Simulation summary

Compound	Symmetry	Case	Functional	Remark	Result
Rb3KCr2F12	P-4m2	-	DFT (r2SCAN)	-	total magnetic moment per atom 0.22 μB per atom
B2NP	P3m1	-	DFT-LDA	-	minimum optical phonon frequency ω_min at the Γ point (imaginary modes negative) 278.6 1/cm
Mg16Sc6Co7	Fm-3m	-	DFT (PBE)	-	largest atomic spin magnetic moment 0.020 μ_B
Ta3Co2NiSi3	P3m1	-	PET-OMat-S (machine-learned potential)	-	K0 175 GPa
TaNb5	P2/m	on the lattice of TaW5	RPBE	-	electronic DOS in a window of about ±0.2 eV centered on the Fermi energy 1.268 states/eV per atom
lead zirconate titanate 50/50	Pmm2	(010) in-plane biaxial strain of +0.5%	MACE-MPA-0 (machine-learned potential)	doubtful: it relaxed to a cell whose proportions differ from the given one's by over 8%	total energy per atom referenced to zero strain 0.266 meV atom⁻¹; average in-plane normal stress (+ tensile, − compressive) 0.568 GPa
NiCuAl3	P3m1	sheared by +3.6% between the [1-100] and [0001] axes	EAM (force field)	-	total energy per atom referenced to zero strain 1.172 meV atom⁻¹; stress in shear 0.641 GPa
GdAgGe2O6	C2/c	-	PBE+U	-	total magnetic moment per atom 0.70 μB per atom
IrIn	Pm-3m	+3% biaxial strain in the (001) plane, other dimensions held	DFT (PBE)	-	electronic DOS in a window of about ±0.2 eV centered on the Fermi energy 0.605 states/eV per atom; average Fermi velocity 3.366 10⁵ m/s; total energy per atom referenced to zero strain 29.41 meV atom⁻¹; average in-plane normal stress (+ tensile, − compressive) 8.676 GPa
SiSe2	P6222	-	DFT (PBEsol)	-	calculated lowest direct bandgap 0.918 eV
alpha-LiAlO2	R-3m	+2.4% uniaxial strain along [1-100]	DFT (PBE)	-	average strain perpendicular to the loading direction -0.372 %
Mg4TeSe3	P-43m	-	PBEsol+D3	without LO-TO splitting	top zone-centre optical mode 333 1/cm